DFT results

| crystal | symmetry | method | result |
|---|---|---|---|
| orthorhombic lanthanum tin silicide La5Sn2Si | Pbam | r²SCAN | elastic stiffness constant C11 59.9 GPa; elastic stiffness constant C12 29.6 GPa; elastic stiffness constant C13 43.4 GPa; elastic stiffness constant C22 80.5 GPa; elastic stiffness constant C23 36.1 GPa; elastic stiffness constant C33 83.2 GPa |
| monoclinic La-Rh-Pd compound La4Rh2Pd5 | P2/m | r²SCAN | elastic stiffness constant C46 0.4 GPa |
| tetragonal In2TeS4 | I4/m | r²SCAN+rVV10 | elastic stiffness constant C11 56.2 GPa; elastic stiffness constant C12 0.4 GPa; elastic stiffness constant C13 11.1 GPa; elastic stiffness constant C33 96.4 GPa; elastic stiffness constant C44 11.7 GPa; elastic stiffness constant C66 16.0 GPa |
| orthorhombic lanthanum nickel silicide LaNiSi2 | Cmcm | r²SCAN | elastic stiffness constant C11 175 GPa; elastic stiffness constant C12 81.0 GPa; elastic stiffness constant C13 63.5 GPa; elastic stiffness constant C22 197 GPa; elastic stiffness constant C23 80.7 GPa; elastic stiffness constant C33 213 GPa |